vdW-DF-C09 gives Pd7ZnAs2Te2 [I4/mmm] a density of electronic states g(E) within roughly 0.4 eV on either side of the Fermi level of 0.407 states/eV per atom. DFT-HSE06 predicts that cobalt at the iron position (Co$_\text{Fe}$) in FeAlGe [P4$_{2}$/mmc, #131] (1 in 8) has a density of electronic states g(E) within roughly 0.4 eV on either side of the Fermi level of 0.386 states/eV per atom. DFT-r2SCAN predicts that a neutral manganese-on-gold antisite (Mn$_\text{Au}$) (site 1 of 4) in Mn$_{2}$Au$_{9}$Ag [P4/mmm, #123] (24-atom cell) (remark: not the ground state) has a density of electronic states g(E) within roughly 0.4 eV on either side of the Fermi level of 0.318 states/eV per atom, a DOS spin polarization near E$_{F}$ of -17.89 %, a total magnetization of the cell of 23.02 Bohr magnetons and a largest local magnetic moment (spin contribution) of 4.486 Bohr magnetons. r²SCAN+SOC predicts that VPd$_{11}$ [Cmmm, #65] has a density of electronic states g(E) within roughly 0.4 eV on either side of the Fermi level of 1.115 states/eV per atom.